Q: What does HSE give for the (111) surface of Mg6Bi2N [Fm-3m] (5.2 Å film)?
A: The density of states N(E) averaged over approximately EF ± 0.2 eV is 0.326 states/eV per atom.

Q: What does HLE16 give for neutral Ga_Te in a sheet of HgGaTeI (36-atom cell) (remark: doubtful)?
A: The vacuum work function is 6.0 eV.